N2OTi2 (P1), neutral N vacancy (site 4 of 6), cell size N_atoms = 30 by r2SCAN -> average outward relaxation of the first-neighbor shell around the defect 0.206 Å, max. displacement of host atoms 0.426 Å
CoMgRuTa (F-43m), Ir-for-Co substitution, 1/8 substitution by MS0 -> average DOS within approximately ±0.4 eV of the Fermi level 0.244 states/eV per atom
cinnabar (mercuric sulfide) (P3221), Cd-for-Hg substitution, with 8.33% cadmium by SCAN0 (remark: doubtful: differences from other cells or methods may come from unequal k-meshes, smearings or other settings) -> theoretical widest band gap in the vicinity of the Fermi level 2.995 eV, theoretical energy of the lowest unoccupied state relative to the highest occupied state 2.995 eV; vs measured: undoped HgS (hexagonal, P3121): band gap = 2.0 eV (300 K)
CoSnZn, thin film exposing the (100) face, roughly 10 angstroms thick, using the ordered phase's crystallographic axes, outermost cobalt atoms replaced by iron by LDA -> average DOS within approximately ±0.2 eV of the Fermi level 0.843 states/eV per atom, spin polarization P close to the Fermi level -27.15 %, largest local magnetic moment (spin contribution) 2.032 Bohr magnetons
Cu10ScZr (Pmmm), neutral interstitial B atom, cell size N_atoms = 24 by r2SCAN -> max. displacement of host atoms 1.323 Å
Mg3Ni2In2 (R-3m), (0001) surface, 13.9 Å film by BEEF-vdW -> average DOS within approximately ±0.2 eV of the Fermi level 0.407 states/eV per atom
MoPt4Rh4(100) (I4/mmm), 12.2 Å thin film by r2SCAN -> surface energy per unit area 2.5 J m-2
Ba3HfO9Ti2 (P-3m1) by HSE06 -> theoretical widest band gap in the vicinity of the Fermi level 3.652 eV, theoretical energy of the lowest unoccupied state relative to the highest occupied state 3.652 eV
Mg3Pd4Y (P4/mmm), neutral Pd vacancy, cell size N_atoms = 32 by mBEEF -> average DOS within approximately ±0.4 eV of the Fermi level 0.389 states/eV per atom
C4NbTa2W(110) (P4mm), 6.6 Å thin film by r2SCAN+SOC -> WF 3.6 eV
ordered Ta0.5Nb0.5N (P321), As-for-N substitution (next to 2 Nb and 3 Ta), 1/18 substitution by PET-MAD-S 1.6 (machine-learned potential) -> substitution energy E_sub 5.2 eV
TaTe8Zr3 (R-3m), atomically thin sheet, layer count 2 by HSE06+D3(BJ) (remark: doubtful) -> average DOS within approximately ±0.2 eV of the Fermi level 0.327 states/eV per atom
N2Se2Sr5 (C2/m) by LDA -> theoretical band gap 0.6 eV
La2NiO6Ti (P21/c) by r2SCAN -> net magnetization 0.2 μB/atom
fergusonite LaNbO4 (C2/c), As substituting for Nb, 1 in 4 by vdW-DF2 (remark: doubtful: it includes the strain energy of another functional's geometry) -> substitution energy E_sub 5.9 eV
AuSn(001) (Pnma), 11.1 Å thin film by PBEsol -> average DOS within approximately ±0.4 eV of the Fermi level 0.464 states/eV per atom
Mo2Nb2Zr, thin film exposing the (001) face, ~9 Å thick, indexed on the ordered crystal's axes by HSE06 -> average DOS within approximately ±0.2 eV of the Fermi level 0.903 states/eV per atom
Ga2MnRh3(11-20) (P-3m1), 4.2 Å thin film by HSE06 -> net magnetization 0.9 μB/atom
Mg2Cd2STe3 (Pm), As substituting for S, 1 in 4 by HSE06 (remark: doubtful: it includes the strain energy of another functional's geometry) -> substitution energy E_sub 2.6 eV
MgNiO3(100) (Pnma), 10.2 Å thin film by PBEsol+DMFT -> largest lasting magnetic moment of any d shell in the paramagnetic regime 0.068 Bohr magnetons, maximum instantaneous local moment of a d shell 1.237 Bohr magnetons
Ag2STe2 (C2/m) by SG4 -> E_f 0.1 eV per atom
δ′-strontium metasilicate (P21/c), H-for-O substitution (site 3 of 6), 1/24 substitution by RS-DDH -> theoretical energy of the lowest unoccupied state relative to the highest occupied state 4.203 eV, net μ_spin per cell 1 Bohr magnetons, largest local magnetic moment (spin contribution) 0.204 Bohr magnetons
SrAg4In8 (C2/m) by HSE06 -> average DOS within approximately ±0.4 eV of the Fermi level 0.283 states/eV per atom
HgSiTe4Tl2 (I-42m), neutral interstitial H atom, cell size N_atoms = 32 by r2SCAN -> max. displacement of host atoms 0.948 Å
double perovskite strontium aluminum tantalate, Hg-for-Al substitution, 1/4 substitution by PBEsol (remark: doubtful) -> net μ_spin per cell 0.999 Bohr magnetons, largest local magnetic moment (spin contribution) 0.252 Bohr magnetons
Ti2Mo2S7Te (P3m1), neutral S vacancy (site 4 of 7), 36-atom cell, from the pure elements by MACE-MPA-0 (machine-learned potential) (remark: doubtful: it includes the strain energy of another functional's geometry) -> formation energy E_f 2.5 eV
Ga9SrZn3 (C2/m), Si-for-Ga substitution (site 1 of 5), with 5.56% silicon by optPBE-vdW -> average DOS within approximately ±0.4 eV of the Fermi level 0.342 states/eV per atom
Au2BaBiIn (I-4m2) by HISS+SOC -> average DOS within approximately ±0.2 eV of the Fermi level 0.407 states/eV per atom
Al5MoRu6(001) (Immm), 6.3 Å thin film by r2SCAN -> surface energy per unit area 2.4 J m-2
Al4NP3 (R3m), Sb substituting for P (site 3 of 3), 1 in 12 by DD-r2SCANH -> theoretical widest band gap in the vicinity of the Fermi level 0.735 eV, theoretical energy of the lowest unoccupied state relative to the highest occupied state 0.735 eV
CrInS3, neutral S vacancy (next to 1 Cr and 2 In) in a sheet, 20 atoms per supercell, pure elements as reference by MACE-MPA-0 (machine-learned potential) -> formation energy E_f 1.6 eV
AlInS3 (C2/m), atomically thin sheet, layer count 2 by HISS+SOC -> theoretical band gap 3.1 eV